Computed values

[r2SCAN+rVV10 with HSE06 band edges] 2D heterostructure WSeS/MoₓW₁₋ₓS₂ (x = 0.5): electron barrier from the lower sheet into the upper = -0.00277 eV
[r2SCAN+rVV10 with HSE06 band edges] 2D heterostructure MoS₂/ZrS₂: electron barrier from the lower sheet into the upper = 0.838 eV
[r2SCAN+rVV10 with HSE06 band edges] 2D heterostructure ZrSeS/MoₓW₁₋ₓSe₂ (x = 0.25): electron barrier from the lower sheet into the upper = -1.22 eV
[r2SCAN+rVV10 with HSE06 band edges] 2D heterostructure ZrSeS/PtSSe: electron barrier from the lower sheet into the upper = -0.941 eV
[r2SCAN+rVV10 with HSE06 band edges] Mo0.5W0.5Se2 on PtS2: electron barrier from the lower sheet into the upper = 0.520 eV
[r2SCAN+rVV10 with HSE06 band edges] BiBrTe on HfNBr: electron barrier from the lower sheet into the upper = -0.470 eV
[r2SCAN+rVV10 with HSE06 band edges] 2D heterostructure SnSe₂/HgI₂: electron barrier from the lower sheet into the upper = -1.14 eV
[r2SCAN+rVV10 with HSE06 band edges] 2D heterostructure MoSSe/MoₓW₁₋ₓSe₂ (x = 0.5): electron barrier from the lower sheet into the upper = 0.0177 eV
[r2SCAN+rVV10 with HSE06 band edges] 2D heterostructure PdS₂/PtTe₂: electron barrier from the lower sheet into the upper = -0.0589 eV
[r2SCAN+rVV10 with HSE06 band edges] 2D heterostructure SnS₂/MgAl₂S₄: electron barrier from the lower sheet into the upper = -2.00 eV